Simulation summary

Crystal  Symmetry  Functional  Result  measured
Ti2V2O9  I4/m  r2SCAN meta-GGA  mean atomic volume 20.2 Å³ per atom  -
Ba3HfNb2O9  P-3m1  r2SCAN meta-GGA  mean atomic volume 14.1 Å³ per atom  -
NaMoSi2O6  C2/c  HSE06 hybrid DFT  E_form -2.48 eV/atom  -
scheelite-type sodium lanthanum tungstate  I-4  r2SCAN meta-GGA  mean atomic volume 13.8 Å³ per atom  -
RbSnAsSe3  Cm  r²SCAN+rVV10  magnetic moment per atom 0.00 μB/atom  -
BaZrV2O8  P-3m1  r2SCAN meta-GGA  ρ 3.80 g/cm3; decomposition energy ΔEd (compound minus competing phases) -8 meV/atom; cohesive energy 6.39 eV/atom  -
YBS3  Pna21  PBEsol, Reuss's bound at 300 K  bulk modulus in the Reuss approximation at 300 K calculated with the PBEsol functional 58.3 GPa  -
InHf3N4  Pm-3m  r2SCAN meta-GGA  E_form -1.29 eV/atom  -
NaReO4  Cmcm  HSE06 hybrid DFT  E_form -1.81 eV/atom  NaReO4 (I41/a): formation enthalpy = -249.4 kcal/mol (298 K)
Y2CuGaTe4  R3m  r²SCAN+rVV10  magnetic moment per atom 0.00 μB/atom  -
LaZnH  P4/mmm  r2SCAN meta-GGA  E_form -0.36 eV/atom  -
Mo3Ir  Pm-3n  r2SCAN meta-GGA  bulk modulus B 299 GPa  -